First-principles data

the reaction CH2OH* → CHOH* + H* on Al/Ni-terminated NiAl(110) by rev-vdW-DF2 (remark: not checked against measurements) => reaction energy relative to isolated adsorbed species, without coadsorbate interactions 0.31 eV